DFT results

Compound & Theory & Remark & lg(k′/s⁻¹) at 200 °C and 100 Pa coreactant partial pressure, pseudo-first-order & lg(k′/s⁻¹) at 300 °C and 100 Pa coreactant partial pressure, pseudo-first-order & lg(k′/s⁻¹) at 400 °C and 100 Pa coreactant partial pressure, pseudo-first-order \\
\hline
gas-phase reaction Rh(OAc)3 + H2 → RhH(OAc)2 + AcOH & transition-state theory on r²SCAN-D4//PBE0-D3(BJ) & not checked against measurements; oxidative addition wasn't searched & -2.3 & -0.9 & 0.0 \\